Simulation summary

r2SCAN+rVV10 gives BaMn2Sb2 (I4/mmm) (at 300 K) a lattice heat conductivity of 2.7 W m-1 K-1, a κ_lat without phonon-isotope scattering of 2.7 W m-1 K-1, a polycrystalline lattice thermal conductivity (100 nm grain size) of 1.9 W m-1 K-1, a thermal diffusivity α (lattice only) of 1.8 mm²/s, a volumetric heat capacity at constant volume of 1.45 MJ/(m³ K) and a heat-capacity-weighted anharmonic phonon linewidth as a percentage of frequency of 1.3.